First-principles data

hybrid DFT (HSE06) gives Cs2Al2As2O7 [P-3m1] an enthalpy of formation of -2.2 eV atom⁻¹.

As measured, SnF2 (monoclinic, C2/c) has a formation enthalpy of -649 kJ/mol, or -2.24 eV/atom. r2SCAN+rVV10 predicts that stannous fluoride (SnF2) [Pbcn] has an enthalpy of formation of -2.4 eV atom⁻¹.

DFT (r2SCAN) predicts that ZnHfF6 [Fm-3m] has an enthalpy of formation of -3.5 eV atom⁻¹.

DFT-PBEsol predicts that ReBe2 [Fd-3m] has an enthalpy of formation of -0.4 eV atom⁻¹.

DFT-PBEsol predicts that ThSc3PbBi3 [R3m] has an enthalpy of formation of -0.6 eV atom⁻¹.

r2SCAN+rVV10 gives K2Sc2As2O7 [P-3m1] an enthalpy of formation of -2.4 eV atom⁻¹.

hybrid DFT (HSE06) gives ordered Ga0.8Al0.2Sb0.2P0.8 [Cm] an enthalpy of formation of -0.5 eV atom⁻¹.

hybrid DFT (HSE06) gives LaMgO(BO3) [Pnma] an enthalpy of formation of -3.0 eV atom⁻¹.

Experiment gives InS (Pnnm) a formation enthalpy of -140.6 kJ/mol (298 K). r2SCAN+rVV10 predicts that orthorhombic indium monosulfide has an enthalpy of formation of -0.7 eV atom⁻¹.

DFT (r2SCAN) gives Mg4HfAl3B4 [P3m1] an enthalpy of formation of -0.3 eV atom⁻¹.

r2SCAN+rVV10 predicts that Na2LiAlF6 [Ibca] has an enthalpy of formation of -3.4 eV atom⁻¹.

optB86b-vdW predicts that GeBrCl [Pm] has an enthalpy of formation of -0.7 eV atom⁻¹.

DFT-PBE predicts that CuPtTe3 [R3m] has an enthalpy of formation of -0.2 eV atom⁻¹.

DFT (r2SCAN) predicts that PrPdCd4 [Cmmm] has an enthalpy of formation of -0.4 eV atom⁻¹.

r2SCAN+D4 predicts that Ag2HgGeF8 [P2] has an enthalpy of formation of -1.9 eV atom⁻¹.

DFT (r2SCAN) predicts that LaTiNbO6 [Pc] has an enthalpy of formation of -3.4 eV atom⁻¹.